decomposition of adsorbed NiCl2 to adsorbed NiCl and adsorbed Cl on silicon-terminated NiSi2(111) with 15.6 preadsorbed silicon atoms per square nanometer, in-plane cell area 1.15 nm²
functional: RPBE//rev-vdW-DF2
remark: an adsorbed state may be short-lived
reverse barrier height, Eb,rev, from products at infinite separation on the surface: 0.45 eV

amorphous SiO2 with 4.1 F per nm², surface Si atom (bonded to F and 3 O, and to N of the adsorbate; 1.4 Å below the adsorbate-free surface's top heavy atom) beside intact adsorbed 1,2,4-triazole, coverage 0.69 per nm²
functional: r2SCAN+rVV10
remark: one small patch, and a learned potential made the glass; the surface is metastable, as it has a lower form
bonded Si–F distance: 1.60 Å
smallest bond length d(Si–O): 1.66 Å
longest Si–O bond length: 1.68 Å
Si(surface)-N(adsorbate) bond distance: 2.03 Å

4H-SiC(0001), with one OH on each top Si atom, reaction O-H* + Ti(NMe2)4 → O-Ti(NMe2)3* + HNMe2 (first ligand exchange), 0.98 nm² cell
functional: HSE06-D3(BJ)//r2SCAN+rVV10
remark: not checked against measurements; on the hexagonally stacked one of this polytype's two terraces
adsorption energy before reaction (negative if bound): -0.74 eV
reaction energy from separated reactants to separated products: -1.09 eV
energy change from separated reactants to products still adsorbed on the surface: -0.68 eV

amorphous In-Zn-O with In:Zn = 1:2, In atom (bonded to 6 O; to 5 O without the defect; 2.68 Å from the defect) at interstitial H (charge -1; as a hydroxyl; nearest metals Zn at 2.4 Å, In at 2.5 Å, Zn at 2.6 Å, In at 2.7 Å and Zn at 2.7 Å)
functional: r²SCAN
remark: not checked against measurements; a learned potential made the glass; it may ionize in a larger cell; metals trap two of the electrons, and in HSE06 such forms are almost never as stable as charge +1; without the cell's charged background, about 0.2 eV higher per unit of positive charge; with the core hole its sign may differ
initial-state contribution to the In 1s binding energy shift from the average over In atoms in the defect-free film: 0.16 eV
defect-induced initial-state shift in the In 1s binding energy of the same atom: -0.12 eV

gaseous CrO2(OiPr)2⁻, doublet, anion of: diisopropoxodioxochromium
functional: ωB97X-D3(BJ)
zero-point vibrational energy (ZPVE): 5.535 eV

reaction of SiH(OH)2-H with F⁻ in water that breaks the Si–H bond, 3 additional explicit H₂O, etchant at 1 mol L⁻¹, alternative pathway (associative) rather than the lowest found
functional: r2SCAN-D4/SMD//B3LYP-D4
remark: this method missed its lab check
Gibbs energy of activation at 25 °C taken as the largest increase from the reactants or any preceding minimum: 52.5 kJ mol⁻¹

gaseous Ir(iPr-amd)(C2H4), name: (N,N'-diisopropylacetamidinato)(ethylene)iridium
functional: ωB97X-D3(BJ)
Hirshfeld charge on Ir: 0.12 e
Hirshfeld charge on the N,N'-di-iso-propylacetamidinate: 0.03 e
stockholder (Hirshfeld) charge on the coordinated ethene: -0.15 e

Ag/β-Si3N4(0001) (single adatom, clean surface)
functional: transition-state theory on PBEsol
remark: the same calculation in r2SCAN+rVV10 missed its lab check on barriers; it lies within the top layers, so is no ordinary adatom; the surface is metastable, as it has a lower form; the prefactor is assumed, and may be tenfold off
jump rate per path along the easiest diffusion direction at 25 °C: 0.011 s⁻¹
jump rate per path along the easiest diffusion direction at 100 °C: 13 s⁻¹
jump rate per path along the easiest diffusion direction at 250 °C: 42000 s⁻¹
jump rate per path along the easiest diffusion direction at 400 °C: 4.1e+06 s⁻¹

Ru(0001) with one hcp-bound O atom per four top-layer Ru atoms (2×2 periodicity), O atom (bonded to P, and to Ru of the surface) of intact adsorbed BuPO3H2, surface concentration Γ = 0.57 nm⁻²
functional: RPBE ΔSCF on r2SCAN+rVV10 geometries
remark: not checked against measurements
core-level O 1s binding-energy shift (relative to O bonded to P in gaseous BuPO3H2, after adding the adsorbate-free surface's work function): -0.51 eV

tetragonal (P42/nmc) phase of HfO2 doped with Ba on 6.25% of cation sites, with 3.12% of the O sites vacant for charge compensation, in-plane cell vectors of the polar phase's (001) plane scaled by -2% biaxial strain, own orientation of lowest energy, one special quasi-random Hf30Ba2O62 cell
functional: r2SCAN+rVV10
remark: this method missed its lab check; the tetragonal cell is distorted, and is tetragonal only on average
energy relative to the polar orthorhombic Pca2_1 film: 11.5 meV per formula unit

AlN, (Zn_Al–Mg_Al) defect complex, charge -1, spin 1/2, about Cs symmetry, nucleus: N with 4 Al at 1.88 to 1.90 Å, 2.95 Å from the atom with the most spin, mean of 2 alike
functional: DD-PBE0 on HSE06 geometries
remark: the sign means little, as η is near 1
¹⁴N nuclear quadrupole coupling constant: 0.10 MHz

reaction Si(CH3)(N(CH3)2)* → N(CH3)2* + SiCH3* on W(110)
functional: harmonic transition-state theory on r2SCAN+rVV10//rev-vdW-DF2
remark: the same calculation in rev-vdW-DF2 missed its lab check on barriers
log10 k_fwd (s⁻¹) at 200 °C: 5.8
log10 k_fwd (s⁻¹) at 300 °C: 7.2
log10 k_fwd (s⁻¹) at 400 °C: 8.1
log10 of the reverse rate coefficient in s⁻¹ per surface site at 300 °C, for unit coverages of the reacting species: 0.3

Zn_6 cluster adsorbed on bare tetragonal W2N(001) adopting the β-Mo2N structure, not reacted with the substrate
functional: r2SCAN+rVV10
remark: this method missed its lab check; the program warned about an electronic state; the slab's magnetism may be an artefact; the surface is metastable, as it has a lower form
heaped or upright form energy, taken relative to the flat-lying form: 1.20 eV

ligand redistribution MoO2Br2(g) + In(CH3)3(g) → MoO2(CH3)Br(g) + In(CH3)2Br(g)
functional: PW6B95-D3(BJ)//ωB97X-D3(BJ)
remark: not checked against measurements
enthalpy change from reactants to products at 298 K: -52.4 kJ mol⁻¹

amorphous Ga-Zn-O with Ga:Zn = 1:2, O atom (bonded to 1 Ga and 2 Zn; 3.85 Å from the defect) at an O vacancy holding one H (charge -1; as H on metal; the missing O was bonded to 1 Ga and 3 Zn; nearest metals Zn at 1.8 Å, Zn at 1.9 Å, Ga at 2.3 Å, Zn at 2.4 Å and Zn at 3.3 Å)
functional: LAK on r2SCAN geometries
remark: such values missed their lab check; a learned potential made the glass; metals trap two of the electrons, and in HSE06 such forms are almost never as stable as charge +1; includes a lasting rearrangement of the glass
¹⁷O quadrupolar coupling constant C_Q: 4.09 MHz

OZn, As_O, N↑ − N↓ equivalent to 2 μB at q = +1 and 1 μB at q = 0
functional: HISS + one-dimensional multiphonon theory with HSE06 coupling
remark: the carrier changes its orbital on the way; from an extrapolated curve; other routes probably dominate; such values missed their lab check badly, and real capture can be far faster
electron capture cross section by direct multiphonon emission at 300 K for the defect in charge state +1: 6.1e-18 cm²

gas-phase protolysis Pt(CH3)CpI2 + HI → PtCpI3 + CH4
functional: ωB97X-D3(BJ)
newly formed Pt–I bond distance in product 1: 2.58 Å
Mayer bond index for the Pt-I bond formed in the first product: 0.84
Hirshfeld charge of Pt in the first product: 0.37 e
H–C internuclear separation for the new bond in the second-listed product: 1.10 Å
Mayer bond order of the second product's new hydrogen–carbon bond: 1.00

H3PO4-mediated scission of the Si–O bond of Si(CH2NH2)(OH)2-OSiH3, a cluster model of a low-κ film or a silane monolayer, in water, 1 M etchant, 3 more waters treated explicitly, associative channel
functional: r2SCAN-D4/SMD//B3LYP-D4
remark: this method missed its lab check; the change with temperature is unreliable
log10(k_Eyring/s⁻¹) per bond at 80 °C with 1 mol/L etchant: 5.4
log10(k_Eyring/s⁻¹) per bond at 160 °C with 1 mol/L etchant: 6.6

shorted TiN/PbZr0.5Ti0.5O3/TiN ferroelectric capacitor (tetragonal P4mm film, all layers (001)-oriented), 17 cation planes thick, ending in PbO, ordered alloy, rock-salt TiN strained to fit the film, abrupt single-domain model
functional: PBEsol with a finer k-mesh on r2SCAN+rVV10 geometries
remark: the same calculation in HSE06 missed its lab check; the electrode is strained by up to 5.5%; sensitive to spin; a band edge is near the Fermi level in r2SCAN+rVV10, so carriers may spill into the film; electrons in the film probably pin an interface's barrier
conduction-band offset from the electrode Fermi level (P away from the interface): 0.07 eV
electron Schottky barrier height with polarization pointing toward the interface: 0.47 eV
hole injection barrier at the electrode from which the polarization points away: 2.32 eV
p-type SBH (polarization into the interface): 1.91 eV

SrZrO3 perovskite with combined La_Sr and K_Sr substitution (1 and 1 per 8 f.u.), configuration: lowest-energy found, stress: none, space group: Pm, axes: pseudocubic (a ≤ b ≤ c)
functional: GGA-PBEsol
remark: the same calculation in PBEsol on the r2SCAN+rVV10 structure missed its lab check
a-axis high-frequency permittivity ε∞: 4.69
b-axis optical permittivity: 4.70
clamped-ion dielectric constant in the c direction: 4.72

GaN, (v_N–In_Ga) defect complex, charge 0, spin 1/2, about Cs symmetry, nucleus: N with 4 Ga at 1.94 to 1.96 Å, 1.95 Å from the atom with the most spin, mean of 2 alike
functional: HSE
PAW-sphere p spin population of the atom: 0.013 electrons

initially bare Si(100), with buckled dimers (p(2×2)), after adding 13.5 F per nm², one impact of a neutral 25 eV H atom, incident along the normal, aimed at a point 0.1 Å from the highest Si atom, on a line that passes 1.30 Å from F 0.8 Å above the top and 1.50 Å from F 0.6 Å above the top, slab at 0 K, at the moment of the greatest force on the projectile
functional: r2SCAN+rVV10 on r2SCAN geometries
remark: not checked against measurements; the pseudopotentials make the closest collision's repulsion too low; one trajectory, not a mean
E_pot relative to the resting slab plus the isolated projectile: 24.20 eV

bare cubic TaN(100), distorted, surface Ta atom (bonded to 5 N, and to N of the adsorbate; 0.6 Å below the adsorbate-free surface's top heavy atom; one of 3 alike) beside reacted Sn(NMe2)4 (split into C6H18N3Sn (on Ta) and C2H6N (on Ta)), coverage 0.65 per nm²
functional: r2SCAN ΔSCF on r2SCAN+rVV10 geometries
remark: its lab check passed, but had no case like this; the thin slab distorts; the surface is metastable, as it has a lower form; the slab is probably too thin, so it may be 0.4 eV off; other products may be lower
XPS chemical shift of Ta 4f7/2 from the substrate component: 0.00 eV
initial-state contribution to the Ta 4f7/2 core-level shift relative to the substrate peak: -0.06 eV
final-state term of ΔEB(Ta 4f7/2) relative to the substrate peak: 0.06 eV

amorphous multicomponent oxide with In, Ga and Zn cations in a mole ratio of 1:4:1, O atom (bonded to 1 In, 1 Ga and 2 Zn; 3.43 Å from the defect) at an O vacancy holding one H (charge +1; as H on metal; the missing O was bonded to 2 Ga; nearest metals Ga at 1.8 Å, Ga at 2.4 Å, Zn at 2.7 Å, Ga at 2.9 Å and Zn at 3.0 Å)
functional: r²SCAN
remark: such values missed their lab check; a learned potential made the glass
¹⁷O quadrupolar coupling constant C_Q: -1.97 MHz
η (EFG): 0.72

nitrided SiO2 on the (0001) and (000-1) faces of 4H-SiC, O atom (bonded to 2 Si at 1.62 to 1.68 Å with an angle of 118°; 3.1 Å from the defect's centre; 4.0 Å into the amorphous SiO2 from the interface at the Si face (0001) of 4H-SiC) at interstitial H (charge +1; 1.4 Å into the amorphous SiO2 from the interface at the Si face (0001) of 4H-SiC) in a stack
functional: PBEsol ΔSCF on HSE06 geometries
remark: atoms' shifts narrowly missed their lab check; one small model of the interface
O 1s chemical shift relative to the same atom in the absence of the defect: 0.84 eV
O 1s initial-state shift referenced to the same atom without the defect: 0.88 eV
final-state (screening) contribution to the O 1s binding energy shift relative to the same atom in the defect-free structure: -0.04 eV

Ge, (O_i–v_Ge) defect complex, N↑ − N↓ equivalent to 0 μB at q = 0 and 1 μB at q = -1
functional: DD-r2SCAN
remark: such values missed their lab check
PL band width W(0 K) for electron capture by the 0 state: 0.08 eV
PL FWHM (0 K, hole capture, initial charge -1): 0.07 eV

bare hexagonal La2O3(0001), surface O atom (bonded to H and 3 La; donating an H bond to O; 0.4 Å above the adsorbate-free surface's top heavy atom) beside reacted HCOOH (split into CHO2 (on La) and H (on O)), coverage 0.83 per nm²
functional: r2SCAN+rVV10
remark: other products may be lower
bonded O–H distance: 0.97 Å
smallest bond length d(O–La): 2.54 Å
longest O–La bond length: 2.61 Å
d(H···O) of the donated H-bond: 2.23 Å

monolayer GaSe-type AlSe on a polar monolayer of α-In2Se3-type Ga2Se3, 1×1 on 1×1 cells, the polar layer strained to fit, the polar layer's dipole towards GaSe-type AlSe, which lies on its fourfold side
functional: optB86b-vdW
remark: not checked against measurements; sensitive to the choice of valence shells
interlayer adhesion energy: 19.14 meV Å⁻²
interlayer spacing d (between the facing atomic planes): 3.250 Å

baddeleyite (O2Zr), (Ta_Zr–Sc_Zr) defect complex, charge -1, spin 1/2, about C1 symmetry, nucleus: O with 1 Ta at 2.17 Å and 3 Zr at 2.17 to 2.28 Å, 2.17 Å from the atom with the most spin
functional: PBEsol on HSE06 geometries
¹⁷O isotropic hyperfine coupling constant: 1.68 MHz
¹⁷O anisotropic HFCC A_aniso (A∥ = A_iso + 2A_aniso): -2.92 MHz
electric quadrupole interaction constant eQV_zz/h of O-17: -1.05 MHz
net unpaired spin inside the atomic Voronoi polyhedron: 0.032 electrons

bare (111)-oriented aluminum surface, C atom (in C12H10Co2O6; bonded to 2 C and 2 Co) of reacted dicobalt hexacarbonyl tert-butylacetylene (rearranged), surface concentration Γ = 0.91 nm⁻²
functional: RPBE ΔSCF on r2SCAN+rVV10 geometries
remark: not checked against measurements; other products may be lower; a charge-transfer final state, so the main line may lie higher
core-level C 1s binding-energy shift (relative to C bonded to 2 C and 2 Co in gaseous CCTBA, after adding the adsorbate-free surface's work function): -2.16 eV

Cl-decorated O vacancy near the interface of amorphous ZrO2 on amorphous Al2O3, 0.1 Å into the a-Al2O3 from interface 1
functional: HSE
remark: one site in one model; shallow levels aren't counted
stable charge state at the VBM of amorphous ZrO2: 1 e
stable charge state with the Fermi level at the conduction band minimum of a-ZrO2: -1 e

bilayer CdBr2 at 0° twist with the stacking sequence AbC AbC, stacking written from the bottom layer up, anion sites capitalized
functional: r2SCAN+rVV10
interlayer spacing d (between the facing atomic planes): 3.180 Å
interlayer shear mode of rigid layers: 13.2 cm⁻¹
LB mode frequency (rigid-layer approximation): 25.9 cm⁻¹